Crystal & Symmetry & Case & Functional & Remark & Result \\
\hline
diamond cubic Si & Fd-3m & Ga on Si's site next to interstitial Co, charge 0, spin 1, about C3v symmetry, nucleus: Si with 4 Si at 2.35 to 2.36 Å, 4.55 Å from the atom with the most spin, mean of 3 alike & DD-PBE0 on HSE06 geometries & - & net spin on the atom (in its Voronoi cell) 0.008 electrons \\
4H-SiC & - & Be$_\text{Si}$–Be$_\text{Si}$ complex, 4H polytype, charge -1, spin 1/2, on the hexagonal site of Si and the hexagonal site of Si, about C1 symmetry, nucleus: Si with 4 C at 1.84 to 1.93 Å, 1.87 Å from the atom with the most spin & HSE06 & - & net spin on the atom (in its Voronoi cell) 0.004 electrons; net s spin on the atom (in its PAW sphere) -0.003 electrons; net p spin on the atom (in its PAW sphere) -0.005 electrons; net d spin on the atom (in its PAW sphere) 0.009 electrons \\
wurtzite AlN & P63mc & Y on Al's site next to a vacancy of Al, charge -1, spin 1, about Cs symmetry, nucleus: Y with 5 N at 2.10 to 2.59 Å, part of the defect, 4.19 Å from the atom with the most spin & HSE06 & - & net spin on the atom (in its Voronoi cell) 0.004 electrons; net p spin on the atom (in its PAW sphere) 0.004 electrons; net d spin on the atom (in its PAW sphere) 0.005 electrons; net f spin on the atom (in its PAW sphere) 0.001 electrons \\
monoclinic ZrO$_2$ & #14 & F$_\text{O}$–Si$_\text{Zr}$ complex, charge 0, spin 1/2, on the O site with 4 Zr at a mean 2.21 Å, about C1 symmetry, nucleus: Si with 3 O at 1.66 to 1.68 Å, part of the defect and with the most spin & PBEsol on HSE06 geometries & this charge is never the stable one & net spin on the atom (in its Voronoi cell) 0.563 electrons \\
rutile SnO$_2$ & #136 & Y$_\text{Sn}$ center, charge +1, spin 1, about C2v symmetry, nucleus: Y with 6 O at 2.12 to 2.40 Å, part of the defect, 2.4 Å from the atom with the most spin & PBEsol on HSE06 geometries & not a gapped ground state in this method & net spin on the atom (in its Voronoi cell) -0.010 electrons \\
Ge & - & Mg$_\text{Ge}$ center, at the measured lattice, charge -1, spin 1/2, about Cs symmetry, nucleus: Ge with 4 Ge at 2.45 Å, 3.89 Å from the atom with the most spin & r2SCAN on HSE06 geometries & not fully relaxed; probably depends on the cell's size; sensitive to the k-mesh & net spin on the atom (in its Voronoi cell) 0.025 electrons \\
HfZrO$_4$ & #7 & Al$_\text{Zr}$–Al$_\text{Zr}$ complex, polar orthorhombic phase, Hf and Zr in alternate (001) planes, charge -1, spin 1/2, about C1 symmetry, nucleus: Hf with 7 O at 2.03 to 2.32 Å, 2.21 Å from the atom with the most spin & HSE06 & this charge is never the stable one & net spin on the atom (in its Voronoi cell) -0.007 electrons; net d spin on the atom (in its PAW sphere) -0.007 electrons \\
β-Ga2O3 & C2/m & Zn on Ga's site next to interstitial H, charge +1, spin 1/2, on the Ga site with 4 O at a mean 1.84 Å, about C1 symmetry, nucleus: Ga with 6 O at 1.92 to 2.06 Å, 2.04 Å from the atom with the most spin & r2SCAN on HSE06 geometries & - & net spin on the atom (in its Voronoi cell) -0.006 electrons \\
monoclinic HfO$_2$ & #14 & C$_\text{O}$–Nb$_\text{Hf}$ complex, charge +2, spin 1/2, on the O site with 3 Hf at a mean 2.08 Å, about C1 symmetry, nucleus: Nb with 6 O at 1.99 to 2.19 Å and 1 C at 2.02 Å, part of the defect, 2.02 Å from the atom with the most spin & r2SCAN on HSE06 geometries & - & net spin on the atom (in its Voronoi cell) 0.078 electrons \\
alpha-quartz SiO2 & P3221 & Zr on Si's site next to Zr on Si's site, charge -1, spin 1/2, about C1 symmetry, nucleus: Si with 4 O at 1.58 to 1.63 Å, 5.15 Å from the atom with the most spin & r2SCAN on HSE06 geometries & a lower, rearranged state exists & net spin on the atom (in its Voronoi cell) 0.005 electrons \\
hexagonal La$_2$O$_3$ & - & Y$_\text{La}$–O$_\text{i}$ complex, charge -1, spin 1/2, about Cs symmetry, nucleus: La with 8 O at 2.37 to 3.21 Å, 2.39 Å from the atom with the most spin, mean of 2 alike & DD-PBE0 on HSE06 geometries & this charge is never the stable one & net spin on the atom (in its Voronoi cell) -0.008 electrons \\
β-Si$_3$N$_4$ & - & Os$_\text{Si}$ center, charge +2, spin 1, about Cs symmetry, nucleus: Os with 4 N at 1.81 to 1.89 Å, part of the defect and with the most spin & r2SCAN on HSE06 geometries & the ground state is unsure & net spin on the atom (in its Voronoi cell) 0.987 electrons \\
ZrSiO$_4$ & #141 & P$_\text{Si}$–P$_\text{Si}$ complex, charge +1, spin 1/2, about Cs symmetry, nucleus: Zr with 8 O at 2.18 to 2.37 Å, with the most spin & PBEsol on HSE06 geometries & this charge is never the stable one & net spin on the atom (in its Voronoi cell) 0.478 electrons \\
GaN & - & Al$_\text{Ga}$–Mn$_\text{Ga}$ complex, charge 0, spin 2, about Cs symmetry, nucleus: Ga with 4 N at 1.95 Å, 3.18 Å from the atom with the most spin, mean of 2 alike & r2SCAN on HSE06 geometries & - & net spin on the atom (in its Voronoi cell) 0.010 electrons \\
MgO & - & Os$_\text{Mg}$ center, charge +3, spin 3/2, about Oh symmetry, nucleus: Os with 6 O at 1.96 to 1.97 Å, part of the defect and with the most spin & DD-PBE0 on HSE06 geometries & - & net spin on the atom (in its Voronoi cell) 2.128 electrons \\
GaP & - & V$_\text{Ga}$–H$_\text{i}$ complex, charge -1, spin 1/2, about Cs symmetry, nucleus: Ga with 4 P at 2.35 to 2.38 Å, 2.35 Å from the atom with the most spin, mean of 2 alike & r2SCAN on HSE06 geometries & - & net spin on the atom (in its Voronoi cell) 0.009 electrons \\
cubic Y$_2$O$_3$ & - & Ni$_\text{Y}$ center, charge -1, spin 1, on the Y site with 6 O at a mean 2.28 Å, about S6 symmetry, nucleus: Ni with 6 O at 2.24 Å, part of the defect and with the most spin & DD-PBE0 on HSE06 geometries & - & net spin on the atom (in its Voronoi cell) 1.784 electrons \\
BN & F-43m & B on N's site, charge +1, spin 1/2, about Cs symmetry, nucleus: B with 3 B at 1.60 to 1.73 Å, part of the defect and with the most spin & r2SCAN on HSE06 geometries & the ground state is unsure & net spin on the atom (in its Voronoi cell) 0.347 electrons \\
rutile TiO$_2$ & #136 & Y$_\text{Ti}$ center, charge 0, spin 1/2, about C1 symmetry, nucleus: O with 3 Ti at 1.95 to 1.99 Å, 2.73 Å from the atom with the most spin & r2SCAN on HSE06 geometries & - & net spin on the atom (in its Voronoi cell) 0.035 electrons \\
InP & - & N$_\text{P}$–P$_\text{In}$ complex, charge +1, spin 1/2, about C3v symmetry, nucleus: P with 4 In at 2.55 to 2.56 Å, 3.71 Å from the atom with the most spin, mean of 3 alike & HSE06 & this charge is never the stable one & net spin on the atom (in its Voronoi cell) 0.022 electrons; net s spin on the atom (in its PAW sphere) 0.001 electrons; net p spin on the atom (in its PAW sphere) 0.013 electrons \\
HfSiO$_4$ & #141 & N$_\text{O}$–N$_\text{O}$ complex, charge +1, spin 1/2, about C1 symmetry, nucleus: O with 1 Si at 1.61 Å and 2 Hf at 2.13 to 2.30 Å, 2.83 Å from the atom with the most spin & r2SCAN on HSE06 geometries & a lower, rearranged state exists & net spin on the atom (in its Voronoi cell) 0.018 electrons \\
zinc blende SiGe & #216 & S$_\text{Si}$ center, an ordered alloy, charge +1, spin 1/2, about Td symmetry, nucleus: Ge with 4 Si at 2.40 Å, 6.69 Å from the atom with the most spin, mean of 12 alike & PBEsol on HSE06 geometries & - & net spin on the atom (in its Voronoi cell) 0.001 electrons \\
sinoite (Si$_2$N$_2$O) & - & Ni$_\text{Si}$ center, charge -1, spin 3/2, about C1 symmetry, nucleus: Si with 1 O at 1.63 Å and 3 N at 1.68 to 1.73 Å, 3.0 Å from the atom with the most spin & HSE06 & - & net spin on the atom (in its Voronoi cell) 0.008 electrons; net p spin on the atom (in its PAW sphere) 0.001 electrons; net d spin on the atom (in its PAW sphere) 0.004 electrons \\